Computed values

With HSE06 on r2SCAN geometries, we obtain for an O atom (bonded to 2 Ga and 1 Zn; to 2 Ga and 2 Zn without the defect; 2.70 Å from the defect) at an O vacancy holding one H (charge +1; as H on metal; the missing O was bonded to 1 In and 2 Ga; nearest metals Ga at 1.9 Å, Ga at 2.1 Å, In at 2.3 Å, Zn at 2.8 Å and Zn at 3.1 Å) in a-InGaZnO4 (remark: such values missed their lab check; a learned potential made the glass; includes a lasting rearrangement of the glass) a NQCC C_Q for ¹⁷O of 4.50 MHz.